{"formula": "hydroxylated wz-ZnO(0001) (5.6 μ-OH nm⁻²)", "case": "surface O atom (bonded to H and Zn, and to Ga of the adsorbate; 0.7 Å above the adsorbate-free surface's top heavy atom; one of 2 alike) beside reacted GaMe3 (split into C2H6Ga (on O) and CH3 (on Zn)), coverage 0.92 per nm²", "xc": "r²SCAN ΔSCF on r²SCAN+rVV10 geometries", "remark": "its lab check passed, but had no case like this; the slab has an unscreened polarization field; other products may be lower", "final-state relaxation term in BE(O 1s) − BE(substrate O 1s) [eV]": 1.16}
{"formula": "amorphous SiO2 with an orthorhombic HfO2(100) overlayer", "case": "O atom (bonded to 2 Si at 1.58 to 1.82 Å with an angle of 89°; 2.4 Å from the defect's centre; 2.3 Å into the amorphous SiO2 from the interface) at interstitial O (charge -2; 4.1 Å into the amorphous SiO2 from the interface) in a stack", "xc": "PBEsol ΔSCF on HSE06 geometries", "remark": "atoms' shifts narrowly missed their lab check; one small model of the interface; atoms move off their sites", "final-state (screening) contribution to the O 1s binding energy shift relative to the same atom in the defect-free structure [eV]": -0.54}